{"compound": "bare AlN(10-10)", "system": "ordered monolayer of the sulfonic acid C4H10O3S (R-SO3H → RSO3* + H*, R = butyl, H* on a surface anion), 2.59 molecules per nm², 2 per cell", "method": "BEEF-vdW on rev-vdW-DF2 geometries", "remark": "not checked against measurements", "average reaction energy per adsorbate (uncoated surface and gas as reference, negative = favourable) [eV]": -4.89}
{"compound": "bare Ag(111) surface", "system": "ordered monolayer of the carboxylic acid C12H24O3 (R-COOH → RCOO* + ½ H2, R = 11-hydroxyundecyl), coverage 3.97 molecules nm⁻², 2 per surface cell", "method": "r²SCAN+rVV10 on rev-vdW-DF2 geometries", "remark": "not checked against measurements", "average reaction energy per adsorbate (uncoated surface and gas as reference, negative = favourable) [eV]": -1.45, "bare-substrate work function [eV]": 4.53}
{"compound": "unmodified RuAl (110) surface", "system": "ordered monolayer of the carboxylic acid C12H24O3 (R-COOH → RCOO* + ½ H2, R = 11-hydroxyundecyl), coverage 3.99 molecules nm⁻², 1 per surface cell", "method": "optB88-vdW on rev-vdW-DF2 geometries", "remark": "not checked against measurements; r2SCAN+rVV10's magnetism here may be an artefact", "average reaction energy per adsorbate (uncoated surface and gas as reference, negative = favourable) [eV]": -2.68}
{"compound": "bare Rh(111)", "system": "ordered monolayer of the phosphonic acid C4H11O3P (R-PO(OH)2 → RPO3H* + ½ H2, R = butyl), 4.02 molecules per nm², 1 per cell", "method": "rev-vdW-DF2", "remark": "not checked against measurements", "average reaction energy per adsorbate (uncoated surface and gas as reference, negative = favourable) [eV]": -1.75, "SAM formation energy per area vs the unfunctionalized surface and gas-phase precursor (favorable when negative) [eV/nm²]": -7.0, "bare-substrate work function [eV]": 5.46}
{"compound": "bare Al(111)", "system": "ordered monolayer of the amine C8H19N (R-NH2 → RNH2*, R = octyl), 4.15 molecules per nm², 2 per cell", "method": "rev-vdW-DF2", "remark": "not checked against measurements; a thicker slab binds a little more weakly", "average reaction energy per adsorbate (uncoated surface and gas as reference, negative = favourable) [eV]": -1.26, "SAM formation energy per area vs the unfunctionalized surface and gas-phase precursor (favorable when negative) [eV/nm²]": -5.2}
{"compound": "bare TiN(100)", "system": "ordered monolayer of the alcohol C10H5F17O (R-OH → RO* + ½ H2, R = 1H,1H,2H,2H-perfluorodecyl), 3.74 molecules per nm², 2 per cell", "method": "optB88-vdW on rev-vdW-DF2 geometries", "remark": "not checked against measurements", "average reaction energy per adsorbate (uncoated surface and gas as reference, negative = favourable) [eV]": -2.55}
{"compound": "bare NiAl(110)", "system": "ordered monolayer of the thiol C6HF5S (R-SH → RS* + ½ H2, R = pentafluorophenyl), 3.46 molecules per nm², 2 per cell", "method": "BEEF-vdW on rev-vdW-DF2 geometries", "remark": "not checked against measurements", "average reaction energy per adsorbate (uncoated surface and gas as reference, negative = favourable) [eV]": -1.04, "bare-substrate work function [eV]": 4.91}
{"compound": "β-Si3N4(0001) terminated with 6.0 OH nm⁻² and 6.0 NH nm⁻²", "system": "ordered monolayer of the silanetriol C12H28O3Si (O-H* + R-Si(OH)3 → O-Si(OH)2R* + H2O, R = dodecyl), coverage 4 molecules nm⁻², 2 per surface cell", "method": "optB88-vdW on rev-vdW-DF2 geometries", "remark": "not checked against measurements; the silanes aren't cross-linked; the uncoated surface has a lower, rebuilt form", "average reaction energy per adsorbate (uncoated surface and gas as reference, negative = favourable) [eV]": -1.76}
{"compound": "bare Ni(111) surface", "system": "ordered monolayer of the sulfonic acid C12H26O3S (R-SO3H → RSO3* + ½ H2, R = dodecyl), coverage 3.21 molecules nm⁻², 1 per surface cell", "method": "optB88-vdW on rev-vdW-DF2 geometries", "remark": "not checked against measurements", "average reaction energy per adsorbate (uncoated surface and gas as reference, negative = favourable) [eV]": -2.53}
{"compound": "hydroxylated wurtzite ZnO(0001), with 5.6 bridging OH per nm²", "system": "ordered monolayer of the aminosilane C10H17NSi (O-H* + R-SiMe2(NMe2) → O-SiMe2R* + HNMe2, R = phenyl), coverage 2.77 molecules nm⁻², 2 per surface cell", "method": "BEEF-vdW on rev-vdW-DF2 geometries", "remark": "not checked against measurements; the polar slab has an unscreened field; includes a rearrangement of the surface", "average reaction energy per adsorbate (uncoated surface and gas as reference, negative = favourable) [eV]": -0.85}
{"compound": "(111) face of Ge with one Ge–H bond per top-layer atom", "system": "ordered monolayer of the alkyne C20H38 (Ge-H* + R-C≡CH → Ge-CH=CHR*, R = octadecyl), coverage 3.61 molecules nm⁻², 1 per surface cell", "method": "rev-vdW-DF2", "remark": "not checked against measurements", "average reaction energy per adsorbate (uncoated surface and gas as reference, negative = favourable) [eV]": -3.40, "SAM formation energy per area vs the unfunctionalized surface and gas-phase precursor (favorable when negative) [eV/nm²]": -12.3}
{"compound": "bare Ir(111)", "system": "ordered monolayer of the carboxylic acid C3H6O2 (R-COOH → RCOO* + ½ H2, R = ethyl), 5.24 molecules per nm², 1 per cell", "method": "r²SCAN+rVV10 on rev-vdW-DF2 geometries", "remark": "not checked against measurements; a thicker slab probably binds a little more strongly", "average reaction energy per adsorbate (uncoated surface and gas as reference, negative = favourable) [eV]": -1.15}
{"compound": "clean (001) surface of monoclinic HfO2", "system": "ordered monolayer of the alcohol C10H5F17O (R-OH → RO* + H*, R = 1H,1H,2H,2H-perfluorodecyl, H* on a surface anion), coverage 2.53 molecules nm⁻², 2 per surface cell", "method": "optB88-vdW on rev-vdW-DF2 geometries", "remark": "not checked against measurements; the surface may rebuild to a lower form", "average reaction energy per adsorbate (uncoated surface and gas as reference, negative = favourable) [eV]": -3.41}
{"compound": "bare Ru(0001) surface", "system": "ordered monolayer of the amine C18H39N (R-NH2 → RNH2*, R = octadecyl), coverage 5.29 molecules nm⁻², 1 per surface cell", "method": "r²SCAN+rVV10 on rev-vdW-DF2 geometries", "remark": "not checked against measurements", "average reaction energy per adsorbate (uncoated surface and gas as reference, negative = favourable) [eV]": -2.44, "bare-substrate work function [eV]": 5.16}
{"compound": "clean rutile GeO2 (110) surface", "system": "ordered monolayer of the amine C8H19N (R-NH2 → RNH2*, R = octyl), coverage 4.2 molecules nm⁻², 3 per surface cell", "method": "r²SCAN+rVV10 on rev-vdW-DF2 geometries", "remark": "not checked against measurements; sensitive to the slab's thickness; not every molecule is bonded to the surface", "average reaction energy per adsorbate (uncoated surface and gas as reference, negative = favourable) [eV]": -2.08}
{"compound": "bare W(110)", "system": "ordered monolayer of the carboxylic acid C12H24O3 (R-COOH → RCOO* + ½ H2, R = 11-hydroxyundecyl), 4.04 molecules per nm², 2 per cell", "method": "BEEF-vdW on rev-vdW-DF2 geometries", "remark": "not checked against measurements; a carboxylate has bent over, and binds through its carbon too", "average reaction energy per adsorbate (uncoated surface and gas as reference, negative = favourable) [eV]": -2.47}